| Formula | Space group | System | Functional | Remark | Result | measured |
|---|---|---|---|---|---|---|
| Mn2C | No. 194 | lattice fixed to that of Mn2N | HSE06 | - | bulk modulus K 361 GPa | - |
| V5MoC4 | No. 83 | - | PBEsol | without LO-TO splitting | highest phonon wavenumber at q = 0 (without LO–TO splitting) 623 cm⁻¹ | - |
| CaIrIn2 | Cmcm | on the lattice of SrIrIn2 | optB88-vdW | - | calculated band gap E_g 0.00 eV | - |
| Mo2S2SeTe | - | free-standing 2D crystal, biaxial strain ε_∥ = +0.8% | r2SCAN+rVV10 | - | absorptance of the freestanding film at 589 nm 7.798 %; absorptance of the freestanding film at 193 nm 13.71 % | - |
| anti-CdI2-type dititanium monoxide | - | shear strain of +2.25% between the [0001] and [1-100] directions | TM | - | density of electronic states g(E) within roughly 0.2 eV on either side of the Fermi level 0.352 states/eV per atom; ⟨v_F⟩ 3.989 10⁵ m/s; E(ε) − E(0) 2.208 meV atom⁻¹; shear component of the stress tensor 2.528 GPa | - |
| Hf3PtSe8 | No. 164 | (0001)-plane biaxial strain: -4.5%, cell clamped out of plane | r2SCAN+D3(BJ) | - | E(ε) − E(0) 56.25 meV atom⁻¹; direction-averaged in-plane stress σ_ip (positive for tension) -8.865 GPa | - |
| indium sesquitelluride (In2Te3) | No. 109 | - | PET-OMat-S (machine-learned potential) | - | E_form -0.32 eV per atom | In2Te3 (F-43m): formation enthalpy = -192 kJ/mol |
| Rb4AgI5 | Immm | - | PBEsol | - | calculated smallest valence-to-conduction band gap at the same k-point 2.224 eV | - |
| TaW3C2N2 | Cm | +1.6% uniaxial strain along [001] | PET-MAD-S 1.6 (machine-learned potential) | - | E(ε) − E(0) 3.629 meV atom⁻¹; applied uniaxial stress (σ > 0 for tension) 6.941 GPa | - |
| Pd6CoAl2 | Fmmm | - | LDA | - | total magnetic moment per atom 0.24 μB per atom | - |
| cubic K2TeBr6 | Fm-3m | -3% uniaxial strain along [001] | r²SCAN | - | hole effective mass (harmonic mean over directions) 1.226 m0; E(ε) − E(0) 1.259 meV atom⁻¹; applied uniaxial stress (σ > 0 for tension) -0.365 GPa | - |
| NiB2SiO6 | No. 148 | - | DD-r2SCANH | - | total magnetic moment per atom 0.20 μB per atom | - |